Computed values

## AlAsCuO₅ (Pnma, #62)
r2SCAN+U results
shear modulus G: 44 GPa
E: 116 GPa

## CeRu₂Sm₂ (C2/c, #15), (11-2) slab
r²SCAN results
work function Φ: 2.54 eV

## PtO (P42/mmc)
r²SCAN results
D_calc: 13.61 g/cm3
cohesive energy per atom: 4.66 eV atom⁻¹
N(EF): 0.123 per eV per atom
observed: density 14.1 g/cm³

## rutile magnesium fluoride (P4₂/mnm, #136)
derived from diffusion Monte Carlo on cohesion (with LDA's fixed nodes) and from the RPA on formation and cohesion (on r2SCAN's orbitals) results
amount by which the random phase approximation underestimates the cohesive energy: 0.22 eV atom⁻¹

## InMgPt (P6₃/mmc, #194)
r²SCAN results
enthalpy of formation: -0.63 eV atom⁻¹

## N₃Ta₂Ti (R-3m, #166)
r²SCAN results
net magnetization: 0.00 μB/atom

## Cr₄Pd (I4/mmm, #139)
r2SCAN+rVV10 results
net magnetization: 0.00 μB/atom

## W3BC2 (P-6m2)
r²SCAN results
net magnetization: 0.00 μB/atom

## CdCu₂GeS₂Se₂ (C2, #5)
r²SCAN results
shear modulus G: 27 GPa
E: 72 GPa

## Mn₂MoSi (Fm-3m, #225)
PBEsol results
net magnetization: 0.00 μB/atom

## Ag₂O₄RuZn (P2/c, #13)
r²SCAN results
D_calc: 7.31 g/cm3
decomposition energy ΔEd (compound minus competing phases): 11 meV per atom
cohesive energy per atom: 4.01 eV atom⁻¹
N(EF): 0.05 per eV per atom

## BiCdNa (Pnma, #62)
r2SCAN+rVV10 results
shear modulus G: 13 GPa
E: 34 GPa